DFT results

the gas-phase dissociation SnCl3(OtBu) → SnCl2(OtBu) + Cl by B2GP-PLYP-D3(BJ)//ωB97X-D3(BJ) (remark: not checked against measurements) => bond dissociation energy at 0 K 3.55 eV